Simulation summary

An O atom (bonded to 4 Hf at 2.11 to 2.31 Å; 0.2 Å from the defect's centre; 2.9 Å into the amorphous HfO2 from the SiO2/HfO2 interface nearest the channel's upper face) at an O vacancy (charge +2; 2.9 Å into the amorphous HfO2 from the SiO2/HfO2 interface nearest the channel's upper face) in a stack of HfO2/SiO2 gate stack on Si(110) was studied in hybrid DFT (HSE06) (remark: one small model of the interface; atoms move off their sites; the defect has rebonded away from its first site), where its q_IAO(O) in the ground state equals -0.82 e.